crystal; space group; system; functional; wavenumber of the lowest-lying optical phonon at the Brillouin zone centre (negative if imaginary) [cm-1]
palladium(II) metaarsenate (PdAs2O6); P-31m; -; PET-OMat-S (machine-learned potential); 143.2
ScTiN2; P4/mmm; P = 10 GPa; DFT-LDA; 303.6
ScP; P63/mmc; -; DFT (PBEsol); 112.2
YN; P63/mmc; -; MACE-MPA-0 (machine-learned potential); 126.2
TiHfSe4; Imma; -; DFT (PBE); -81.43
Mg2HfSiO6; R3; -; DFT (PBE); 176.5
BaSrZrSnO6; Pmmm; -; MACE-MPA-0 (machine-learned potential); -80.06
Al4NPAs2; Cm; -; DFT (PBEsol); 72.21
zinc-blende Si0.5Ge0.5; F-43m; shear strain of +2.25% between the [110] and [001] directions; Tersoff (force field); 440.3
PbCdSSe; P4/mmm; -; PET-OMat-S (machine-learned potential); -79.35
Al2NP; R3m; -0.75% uniaxial deformation along [0001]; DFT (PBE); 151.2
AgAuSe; Fddd; -; PET-OMAD-S (machine-learned potential); -39.64